{"formula": "Mo(110)/rhombohedral perovskite-type LaAlO3(11−20)", "xc": "r2SCAN+rVV10 with HSE06 band edges", "φ_Bn [eV]": 1.39}
{"formula": "Pm-3m Ti3AlC(100) on Pbcn AlTaO4(010)", "xc": "r2SCAN+rVV10 with HSE06 band edges", "remark": "this method failed a lab check: a barrier's change between two metals on one substrate", "φ_Bn [eV]": 0.603, "φ_Bp [eV]": 4.38}
{"formula": "Ccce AuSn4(010) on P21/c HfO2(11-1)", "xc": "r2SCAN+rVV10 with HSE06 band edges", "remark": "this method failed a lab check: a barrier's change between two metals on one substrate", "φ_Bn [eV]": 1.58, "φ_Bp [eV]": 4.09}
{"formula": "monoclinic HfO2(11-1) covered by orthorhombic Nb2B3(010)", "xc": "r2SCAN+rVV10 with HSE06 band edges", "remark": "this method failed a lab check: a barrier's change between two metals on one substrate", "φ_Bn [eV]": 1.41, "φ_Bp [eV]": 4.25}
{"formula": "amorphous GeSiO4 on GaN", "xc": "r2SCAN with hybrid band edges", "remark": "a learned potential made the glass; this method failed a lab check: barrier for electrons", "conduction band offset (CBO, the insulator relative to the semiconductor) [eV]": 2.08}
{"formula": "Fm-3m Ag(100) on F-43m BP(100)", "xc": "r2SCAN+rVV10 with HSE06 band edges", "remark": "this method failed a lab check: a barrier's change between two metals on one substrate", "φ_Bn [eV]": 1.26, "φ_Bp [eV]": 0.690}
{"formula": "cubic AlSb(100) covered by cubic Fe4N(100), fit 2", "xc": "r2SCAN+rVV10 with HSE06 band edges", "remark": "this method failed a lab check: a barrier's change between two metals on one substrate", "φ_Bn [eV]": 1.15, "φ_Bp [eV]": 0.404}
{"formula": "Pnnm NiSb2(101) on P42/mnm ZnSb2O6(100)", "xc": "r2SCAN+rVV10 with HSE06 band edges", "remark": "this method failed a lab check: a barrier's change between two metals on one substrate", "φ_Bn [eV]": -0.329, "φ_Bp [eV]": 3.14}
{"formula": "RhGe on InGaAs2(001)", "xc": "r2SCAN with HSE06 band edges", "remark": "this method failed a lab check: a barrier's change between two contacts on one III–V crystal; this method failed a lab check: a barrier's change between two nitrides or other such compounds on Si or Ge", "φ_Bn [eV]": 0.0566, "φ_Bp [eV]": 0.462}
{"formula": "cubic NaCl(100) covered by rhombohedral PdCoO2(01-15)", "xc": "r2SCAN+rVV10 with HSE06 band edges", "remark": "this method failed a lab check: a barrier's change between two metals on one substrate", "φ_Bn [eV]": 2.45, "φ_Bp [eV]": 4.24}
{"formula": "cubic CdSe(111)A covered by cubic Au(111), fit 4", "xc": "r2SCAN+rVV10 with HSE06 band edges", "remark": "this method failed a lab check: a barrier's change between two metals on one substrate", "φ_Bn [eV]": 0.461, "φ_Bp [eV]": 0.929, "measured": "Au on CdSe: Schottky barrier for electrons 0.49 eV (300 K, n-type)"}
{"formula": "monoclinic As2S3(010) covered by W(110) (Im-3m)", "xc": "r2SCAN+rVV10 with HSE06 band edges", "remark": "this method failed a lab check: a barrier's change between two metals on one substrate", "φ_Bn [eV]": 1.74, "φ_Bp [eV]": 0.964}